Computed values

With r2SCAN on r2SCAN+rVV10 geometries, we obtain for a Si atom (in H8NSi3; bonded to 3 H and N; one of 2 alike) of reacted trisilylamine (split into FH8NSi3 (with F from the slab, with no bond to the surface) and H (on Si)) on Si(100)-(2×1), with one F on each dimer atom (coverage 0.85 per nm²) (remark: other products may be lower) a Bader atomic charge q(Si) in the electronic ground state of 2.73 e, a Q_Bader of Si (final state, incl. core-hole charge) of 2.10 e, a Bader electrons gained by the adsorbate upon core-hole creation (overestimates the charge transfer) of 0.07 and a max–min spread in initial-state Si 2p3/2 chemical shifts among like atoms of 0.06 eV. Calculations on Al on Ge's site next to Si on Ge's site in α-quartz GeO2 (P3121) (charge -1, atom: Si with 4 O at 1.59 to 1.65 Å, part of the defect) with r²SCAN yield a ground-state q_Bader(Si) of 3.23 e. Calculations on a surface Si atom (bonded to 3 C, and to O of the adsorbate; level with the adsorbate-free surface's top heavy atom) beside reacted EtOH (split into C2H5O (on Si) and H (on C)) on bare (11-20) face of 4H-SiC (0.93 nm⁻² coverage) with r2SCAN on r2SCAN+rVV10 geometries (remark: other products may be lower) yield a Bader atomic charge q(Si) in the electronic ground state of 2.90 e and a Q_Bader of Si (final state, incl. core-hole charge) of 2.27 e. Calculations on a Si atom (in C4H12NSi; bonded to N and 2 C, and to C of the surface) of reacted SiMe3(NMe2) (split into C4H12NSi (on C) and CH3 (on C)) on hydrogen-free diamond(100) (2×1) symmetric-dimer surface (0.99 nm⁻² coverage) with r2SCAN on r2SCAN+rVV10 geometries (remark: other products may be lower) yield a Bader atomic charge q(Si) in the electronic ground state of 2.81 e, a Q_Bader of Si (final state, incl. core-hole charge) of 1.90 e and a Bader electrons gained by the adsorbate upon core-hole creation (overestimates the charge transfer) of 0.72. Calculations on a Si atom (in HISi; bonded to H and I, and to 2 O of the surface) of reacted SiH2I2 (split into H3IO2Si (with H2O2 from the slab, with no bond to the surface), H (on Ge) and I (on Ge)) on germanium (100) surface (2×1) whose dimers each carry one hydrogen atom and one OH group, with all the groups on the same side of the row (0.78 nm⁻² coverage) with r2SCAN on r2SCAN+rVV10 geometries (remark: other products may be lower) yield a Bader atomic charge q(Si) in the electronic ground state of 2.83 e, a Q_Bader of Si (final state, incl. core-hole charge) of 2.32 e and a Bader electrons gained by the adsorbate upon core-hole creation (overestimates the charge transfer) of 0.43. With r²SCAN, we obtain for substitutional silicon on an zirconium site in a-Cu50Zr50 (site-averaged) (remark: a learned potential made the glass) a Q_B(Si) of -0.76 e, a V_B(Si) of 19.8 Å3, a Si magmom of 0 Bohr magnetons and a minimum interatomic distance to Si of 2.46 Å. Calculations on a Si atom (in Cl5Si2; bonded to 3 Cl and Si) of reacted Si2Cl6 (split into Cl5Si2 (on Al) and Cl (on Al)) on clean Al(111) surface (0.91 nm⁻² coverage) with r2SCAN on r2SCAN+rVV10 geometries (remark: other products may be lower; a charge-transfer final state, so the main line may lie higher) yield a Q_Bader of Si (final state, incl. core-hole charge) of 1.31 e and a Bader electrons gained by the adsorbate upon core-hole creation (overestimates the charge transfer) of 0.64. Calculations on a silicon-on-aluminum substitution in ScAl (Pm-3m) with r²SCAN yield a net Bader charge of silicon of -1.97 e, a μ(Si) of 0 Bohr magnetons, a relaxation volume ΔV_rel of -3.5 Å3, a shortest Si-Sc interatomic distance of 2.86 Å and a shortest Si-Al interatomic distance of 3.44 Å. Calculations on a Si atom (in C6H18Cl2GeSbSi2; bonded to 3 C and Sb; one of 2 alike) of the adsorbed product of the step O-GeCl3* + Sb(SiMe3)3 → O-GeCl2(Sb(SiMe3)2)* + SiMe3Cl (earlier: GeCl4 binds at O-H and loses Cl as HCl) on SiO2(101) (α-cristobalite, single SiOH: 4.9 nm⁻²) (0.61 nm⁻² coverage) with r2SCAN on r2SCAN+rVV10 geometries (remark: the product may have lower forms) yield a Bader atomic charge q(Si) in the electronic ground state of 2.27 e. Calculations on a surface Si atom (bonded to Si and 4 Ti, and to W of the adsorbate; level with the adsorbate-free surface's top heavy atom) beside intact adsorbed W(NtBu)2(NMe2)2 on bare C54-TiSi2(001) (coverage 0.64 per nm²) with r2SCAN on r2SCAN+rVV10 geometries (remark: the thin slab distorts; the surface is metastable, as it has a lower form; partly dissociated, with a bond stretched by over 18%; a bond of the surface opens) yield a Bader atomic charge q(Si) in the electronic ground state of -0.58 e and a Q_Bader of Si (final state, incl. core-hole charge) of -1.11 e. Calculations on a surface Si atom (bonded to 3 N, and to Cl of the adsorbate; 0.3 Å below the adsorbate-free surface's top heavy atom; one of 3 alike) beside reacted Si2Cl6 (split into Cl4Si2 (on N and Si) and 2 × Cl (on Si)) on pristine (0001) facet of β-phase Si3N4 (0.67 nm⁻² coverage) with r2SCAN on r2SCAN+rVV10 geometries (remark: the surface is metastable, as it has a lower form; other products may be lower) yield a Bader atomic charge q(Si) in the electronic ground state of 3.00 e, a Q_Bader of Si (final state, incl. core-hole charge) of 2.81 e and a max–min spread in initial-state Si 2p3/2 chemical shifts among like atoms of 0.30 eV. With r2SCAN on r2SCAN+rVV10 geometries, we obtain for a Si atom (in SiH2; bonded to 2 H, and to 2 O of the surface) of reacted SiH2Cl2 (split into SiH2 (on O) and 2 × Cl (on La)) on hydroxylated h-La2O3(0001) with 10.0 OH nm⁻² (0.83 nm⁻² coverage) (remark: one of several forms of this termination; the surface is metastable, as it has a lower form; other products may be lower; a little less sure, as it converged slowly) a Q_Bader of Si (final state, incl. core-hole charge) of 2.54 e and a Bader electrons gained by the adsorbate upon core-hole creation (overestimates the charge transfer) of 0.40. With r²SCAN, we obtain for a hafnium-on-aluminum substitution adjacent to a silicon-on-aluminum substitution in alpha-Al2O3 (R-3c) (charge 0, atom: Si with 3 O at 1.72 Å, part of the defect) a ground-state q_Bader(Si) of 2.00 e. Calculations on an added Si atom (bonded to 4 O at 1.62 to 1.72 Å; 2.9 Å into the amorphous Al2O3 from the electrode's outer plane) at Si on Al's site (2.9 Å into the amorphous Al2O3 from the electrode's outer plane) in a stack of amorphous Al2O3 capacitor with TaN(001) electrodes and 4.8 excess O atoms per nm² with r²SCAN (remark: one small model of the interface; the stack has a lower, rebuilt form) yield a net atomic charge of Si from Bader analysis of the ground state of 3.30 e and an on-site electron population difference, core-hole state minus ground state, in bands within ~1 eV of E_F of 0.01. With r²SCAN, we obtain for Si migration by the vacancy mechanism in W (Pm-3n) (on W's site, paired with a vacancy of W) a QTAIM (Bader) net atomic charge of Si at the saddle point of -0.44 e, a local magnetic moment on Si in the transition state of 0 Bohr magnetons, a defect relaxation volume in the saddle-point configuration of -9.5 Å3 and a d_min(Si-W) at the TS of 2.49 Å. With r2SCAN on r2SCAN+rVV10 geometries, we obtain for a Si atom (in Cl5Si2; bonded to 3 Cl and Si) of reacted Si2Cl6 (split into Cl5Si2 (on Ge) and Cl (on Si)) on bare Si0.5Ge0.5(100), with buckled dimers (p(2×2)) (coverage 0.82 per nm²) (remark: one random arrangement of the alloy; other products may be lower) a Bader atomic charge q(Si) in the electronic ground state of 1.99 e, a Q_Bader of Si (final state, incl. core-hole charge) of 1.31 e and a Bader electrons gained by the adsorbate upon core-hole creation (overestimates the charge transfer) of 0.38.